Simulation summary

Formula  Symmetry  Theory  Result
PdNpBr6  C2/m  r2SCAN+rVV10  shortest Pd–Br distance 2.48 Å; shortest Np–Br distance 2.68 Å
KLiThS3  Cmcm, no. 63  r2SCAN+rVV10  shortest Li–S distance 2.38 Å; shortest Th–S distance 2.78 Å; shortest K–S distance 3.22 Å
PtAsTe4  C2/m, no. 12  r2SCAN+rVV10  shortest Pt–Te distance 2.72 Å; shortest As–Te distance 2.83 Å
(C6H4S4)(C6O2I4)  P-1, no. 2  r2SCAN+rVV10  shortest C–H distance 1.08 Å; shortest C–O distance 1.24 Å; minimum C–C interatomic distance 1.34 Å; shortest C–S distance 1.72 Å; shortest C–I distance 2.08 Å